Simulation summary

CaMg2Bi2 (P-3m1), (11-20) surface, 9.5 Å film / HSE06@PBE / calculated smallest valence-to-conduction band gap at the same k-point: 1.101 eV
Sc3Li2NaN3Cl3 (Cm, no. 8), (010) slab, 5.0 Å thin film / HSEsol / calculated smallest valence-to-conduction band gap at the same k-point: 3.079 eV